DFT results

Within DFT-PBEsol, Hg2 Se1 Te3 Zn2 (P-4m2) is found to have a heat of formation of -0.30 eV/atom.
Within optB88-vdW, NaCaP (P-62m) is found to have an orientationally averaged effective hole mass (harmonic average) of 0.461 mₑ.